HSE06 on r²SCAN geometries predicts that a Zn atom (bonded to 4 O; 3.63 Å from the defect) at an O vacancy holding one H (charge -1; as H on metal; the missing O was bonded to 2 In, 1 Ga and 1 Zn; nearest metals Zn at 2.1 Å, Ga at 2.2 Å, In at 2.6 Å, Ga at 3.2 Å and In at 3.2 Å) in a-InGaZnO4 (low density, 4.75 g/cc) (remark: such values missed their lab check; a learned potential made the glass; it may ionize in a larger cell; metals trap two of the electrons, and in HSE06 such forms are almost never as stable as charge +1; includes a lasting rearrangement of the glass) has an electric quadrupole interaction constant C_Q(⁶⁷Zn) of 40.3 MHz.